Computed values

Within DFT (LDA), CoPt5Ni2 (I4/mmm, No. 139) is found to have a total magnetic moment per atom of 0.57 Bohr magnetons per atom. Within DFT (PBEsol), CdZn2SSe2 (I-4m2, No. 119) is found to have an atomic volume of 23.0 Å³/atom.